- Tb7MnI12 (R-3): r2SCAN+rVV10 vibrational free energy (50 K) 15 meV/atom, vibrational free energy (100 K) 6 meV/atom, vibrational free energy (200 K) -27 meV/atom, vibrational free energy (298 K) -71 meV/atom, vibrational free energy (600 K) -253 meV/atom, vibrational free energy (1000 K) -555 meV/atom
- MoCaSiO5 (C2/c): r2SCAN+U vibrational free energy (50 K) 77 meV/atom, vibrational free energy (100 K) 76 meV/atom, vibrational free energy (200 K) 68 meV/atom, vibrational free energy (298 K) 53 meV/atom, vibrational free energy (600 K) -27 meV/atom, vibrational free energy (1000 K) -186 meV/atom
- NASICON-type TlTi2P3O12: r²SCAN vibrational free energy (50 K) 88 meV/atom, vibrational free energy (100 K) 86 meV/atom, vibrational free energy (200 K) 77 meV/atom, vibrational free energy (298 K) 62 meV/atom, vibrational free energy (600 K) -18 meV/atom, vibrational free energy (1000 K) -174 meV/atom
- CoFe (Fd-3m): r²SCAN vibrational free energy (50 K) 42 meV/atom, vibrational free energy (100 K) 40 meV/atom, vibrational free energy (200 K) 29 meV/atom, vibrational free energy (298 K) 8 meV/atom, vibrational free energy (600 K) -99 meV/atom, vibrational free energy (1000 K) -299 meV/atom
- CdMg2S3 (Fdd2): r²SCAN vibrational free energy (50 K) 41 meV/atom, vibrational free energy (100 K) 38 meV/atom, vibrational free energy (200 K) 22 meV/atom, vibrational free energy (298 K) -3 meV/atom, vibrational free energy (600 K) -121 meV/atom, vibrational free energy (1000 K) -336 meV/atom
- ScCsGeS3 (P21/m): r2SCAN+rVV10 vibrational free energy (50 K) 33 meV/atom, vibrational free energy (100 K) 29 meV/atom, vibrational free energy (200 K) 9 meV/atom, vibrational free energy (298 K) -21 meV/atom, vibrational free energy (600 K) -154 meV/atom, vibrational free energy (1000 K) -391 meV/atom
- Sm4Ge3S12 (R3c): r²SCAN vibrational free energy (50 K) 38 meV/atom, vibrational free energy (100 K) 34 meV/atom, vibrational free energy (200 K) 16 meV/atom, vibrational free energy (298 K) -11 meV/atom, vibrational free energy (600 K) -137 meV/atom, vibrational free energy (1000 K) -363 meV/atom
- perovskite GaYO3: r²SCAN vibrational free energy (50 K) 64 meV/atom, vibrational free energy (100 K) 63 meV/atom, vibrational free energy (200 K) 55 meV/atom, vibrational free energy (298 K) 39 meV/atom, vibrational free energy (600 K) -45 meV/atom, vibrational free energy (1000 K) -213 meV/atom
- CsAs4O6I (P6/mmm): r2SCAN+rVV10 vibrational free energy (50 K) 56 meV/atom, vibrational free energy (100 K) 52 meV/atom, vibrational free energy (200 K) 37 meV/atom, vibrational free energy (298 K) 13 meV/atom, vibrational free energy (600 K) -99 meV/atom, vibrational free energy (1000 K) -303 meV/atom
- SbSBr (Pnma): r2SCAN+rVV10 vibrational free energy (50 K) 26 meV/atom, vibrational free energy (100 K) 19 meV/atom, vibrational free energy (200 K) -6 meV/atom, vibrational free energy (298 K) -43 meV/atom, vibrational free energy (600 K) -198 meV/atom, vibrational free energy (1000 K) -463 meV/atom
- Al2Zn2Ba (I4/mmm): r²SCAN vibrational free energy (50 K) 27 meV/atom, vibrational free energy (100 K) 22 meV/atom, vibrational free energy (200 K) 1 meV/atom, vibrational free energy (298 K) -32 meV/atom, vibrational free energy (600 K) -176 meV/atom, vibrational free energy (1000 K) -426 meV/atom
- Ga2Sr2SiO7 (P21): r²SCAN vibrational free energy (50 K) 71 meV/atom, vibrational free energy (100 K) 69 meV/atom, vibrational free energy (200 K) 59 meV/atom, vibrational free energy (298 K) 42 meV/atom, vibrational free energy (600 K) -47 meV/atom, vibrational free energy (1000 K) -218 meV/atom